Relaxed structures from a DFT study of the reaction Cl* + H* → HCl(g) (recombinative desorption) at two bonded surface atoms (Al-Cl and As-H) on otherwise clean AlAs(110)

They can include metastable forms, forms that only their symmetry keeps from distorting, and reference structures, such as a clean host or a free molecule. Many lattices were held, and may come from another functional. Learned potentials proposed many of the starting structures, and made any amorphous part.

A slab (30 Al, 30 As, 1 Cl and 13 H atoms), relaxed in r2SCAN+rVV10 with the first 24 atoms held:
74
Lattice="12.0183 0 0 0 11.331 0 0 0 25" pbc="T T F"
H 0 0.912 6
H 4.006 0.912 6
H 8.012 0.912 6
H 2.003 3.366 6.041
H 6.009 3.366 6.041
H 10.015 3.366 6.041
H 0 6.578 6
H 4.006 6.578 6
H 8.012 6.578 6
H 2.003 9.031 6.041
H 6.009 9.031 6.041
H 10.015 9.031 6.041
Al 0 0 7.29
Al 4.006 0 7.29
Al 8.012 0 7.29
As 2.003 4.249 7.29
As 6.009 4.249 7.29
As 10.015 4.249 7.29
Al 0 5.665 7.29
Al 4.006 5.665 7.29
Al 8.012 5.665 7.29
As 2.003 9.915 7.29
As 6.009 9.915 7.29
As 10.015 9.915 7.29
As 0 1.343 9.318
As 4.008 1.342 9.319
As 8.011 1.35 9.312
Al 2.006 2.752 9.25
Al 6.008 2.762 9.265
Al 10.014 2.759 9.265
As -0.001 7.019 9.31
As 4.007 7.005 9.326
As 8.01 7.009 9.319
Al 2.011 8.426 9.268
Al 6.007 8.424 9.264
Al 10.009 8.425 9.262
As 2.007 4.179 11.254
As 6.009 4.159 11.289
As 10.011 4.162 11.294
Al 4.023 5.596 11.319
Al 8.006 5.592 11.3
Al 12.008 5.589 11.274
As 2.007 9.811 11.307
As 6.019 9.816 11.293
As 10.005 9.822 11.287
Al -0.001 11.235 11.284
Al 4.014 11.237 11.288
Al 8.01 11.259 11.285
Al 2.018 2.717 13.225
As 4.031 1.346 13.293
As 8.004 1.377 13.278
As 12.011 1.354 13.284
As 4.017 6.986 13.328
As 8.003 7.01 13.317
As 12.014 7.057 13.261
Al 6.006 2.821 13.379
Al 10.013 2.784 13.359
Al 2.046 8.443 13.395
Al 5.991 8.445 13.373
Al 9.991 8.457 13.363
Al 11.85 5.262 14.833
Al 0.005 10.823 14.822
Al 4.011 10.821 14.845
Al 8.007 10.857 14.822
Al 7.977 5.156 14.883
As 2.04 4.279 15.145
Al 4.202 5.581 15.343
As 6.016 3.968 15.525
As 9.987 3.972 15.534
As 1.999 9.676 15.522
As 6.024 9.678 15.505
As 10.009 9.683 15.492
H 1.872 3.331 16.308
Cl 4.009 6.717 17.125

A slab (30 Al, 30 As, 1 Cl and 13 H atoms), relaxed in r2SCAN+rVV10 with the first 24 atoms held:
74
Lattice="12.0183 0 0 0 11.331 0 0 0 25" pbc="T T F"
H 0 0.912 6
H 4.006 0.912 6
H 8.012 0.912 6
H 2.003 3.366 6.041
H 6.009 3.366 6.041
H 10.015 3.366 6.041
H 0 6.578 6
H 4.006 6.578 6
H 8.012 6.578 6
H 2.003 9.031 6.041
H 6.009 9.031 6.041
H 10.015 9.031 6.041
Al 0 0 7.29
Al 4.006 0 7.29
Al 8.012 0 7.29
As 2.003 4.249 7.29
As 6.009 4.249 7.29
As 10.015 4.249 7.29
Al 0 5.665 7.29
Al 4.006 5.665 7.29
Al 8.012 5.665 7.29
As 2.003 9.915 7.29
As 6.009 9.915 7.29
As 10.015 9.915 7.29
As 0 1.347 9.314
As 4.006 1.348 9.314
As 8.012 1.347 9.314
Al 2.002 2.762 9.27
Al 6.009 2.761 9.265
Al 10.015 2.76 9.266
As 0.001 7.011 9.316
As 4.005 7.008 9.318
As 8.011 7.013 9.315
Al 2.005 8.425 9.265
Al 6.007 8.424 9.264
Al 10.015 8.425 9.265
As 2.002 4.155 11.304
As 6.009 4.157 11.292
As 10.012 4.157 11.295
Al -0.001 5.584 11.289
Al 4.005 5.583 11.294
Al 8.01 5.586 11.287
As 2.005 9.823 11.294
As 6.011 9.827 11.288
As 10.017 9.82 11.294
Al 0.001 11.251 11.286
Al 4.006 11.254 11.286
Al 8.016 11.25 11.284
As 0.002 1.365 13.284
As 4.01 1.365 13.287
As 8.011 1.357 13.284
As 0.002 7.029 13.289
As 4.009 7.021 13.283
As 8.01 7.027 13.29
Al 2.007 2.783 13.378
Al 6.013 2.789 13.368
Al 10.014 2.781 13.368
Al 2.01 8.447 13.367
Al 6.003 8.448 13.355
Al 10.014 8.446 13.368
Al 0.002 5.176 14.834
Al 8.012 5.17 14.835
Al 4.001 10.846 14.83
Al 8.013 10.84 14.834
Al 12.011 10.847 14.829
Al 4.027 5.294 14.982
As 2.011 4.024 15.493
As 6.017 4.002 15.489
As 10.02 4.008 15.5
As 1.995 9.684 15.498
As 6.003 9.674 15.495
As 10.014 9.673 15.503
Cl 3.963 6.721 17.151
H 3.124 5.867 17.635
